When an O atom (bonded to 2 In and 2 Zn; 3.27 Å from the defect) at an O vacancy holding one H (charge -1; as H on metal; the missing O was bonded to 4 Zn; nearest metals Zn at 1.7 Å, Zn at 1.8 Å, Zn at 1.9 Å, Zn at 2.1 Å and Zn at 3.2 Å) in indium zinc oxide (amorphous, 1 In per 5 Zn) is calculated with HSE06 on r2SCAN geometries (remark: such values missed their lab check; a learned potential made the glass; it may ionize in a larger cell; metals trap two of the electrons, and in HSE06 such forms are almost never as stable as charge +1; the sign means little, as η is near 1), the oxygen-17 quadrupolar coupling C_Q is 2.80 MHz.
We ran PBE0-D3(BJ) on r2SCAN+rVV10 geometries on the reaction Si-H + H2S → Si-SH + H2 of one molecule with one Si-H bond in hydrogenated amorphous silicon carbide (SiC:H) with 42% H (modelled as Si40C44H60) (at one 1.49 Å bond picked for a low transition state, with the attacked Si bonded to 1 H and 3 C, and the leaving H to 1 Si) (remark: the glass is a bond-switching model) and found that its calculated Γ-point band gap of the cell before the molecule is introduced is 4.32 eV, its calculated Γ–Γ gap of the periodic cell at the reactant-complex geometry is 4.34 eV, its calculated zone-center band gap of the transition-state supercell is 4.28 eV and its calculated product-state energy gap of the cell at the Gamma point is 4.35 eV.
We ran harmonic transition-state theory on optB88-vdW//rev-vdW-DF2 on Al(CH3)I(ads) → Al(CH3)(ads) + I(ads) on the Cu(111) surface (remark: the same calculation in rev-vdW-DF2 missed its lab check on barriers) and found that its log10 of the site-normalized backward rate constant in s⁻¹ at unit coverages, 300 °C is 11.2.
We ran r2SCAN+rVV10 on rescaled PBEsol geometries on the open step edge parallel to [11-2] between (111) terraces of NiSi2 (CaF2-type, no reconstruction, vicinal (597) with 13.3 Å wide terraces ending in a complete Si-Ni-Si trilayer, step one trilayer high, 2nd-lowest-energy edge (PBEsol, mid-range μ), minimum edge CN = 5 on Si, +1 Si per period vs. bulk plus terraces) (remark: such dipoles came out smaller than the few measured ones) and found that its dipole moment per step-edge period μ_step (positive for a work function decrease) is -0.269 D.